Calculated properties

crystal & functional & E$_{rel}$ (start = 0) [eV] \\
\hline
Si: silicon with 1 P added and 3 Si removed, in charge state −1, structure 8d40e9 & PBEsol & 0.00 \\